Simulation summary

Within DFT-LDA, rocksalt-structured AlN with 4.17% of its cation sites taken by Be and 4.17% by Si (fully relaxed Al₄₄Be₂Si₂N₄₈ supercell, one special quasi-random structure) (remark: the same calculation in HSE06 missed its lab check) is found to have a calculated band gap (counting any defect levels) of 4.0 eV.
Within HSE06 on r²SCAN+rVV10 geometries, wurtzite ZnS with Mg on 16.7% of the cation sites (stress-free, one quasi-random Zn40Mg8S48 cell, lowest unconstrained path found for polarization reversal in 48 formula units) is found to have a calculated band gap (at the transition state) of 3.5 eV.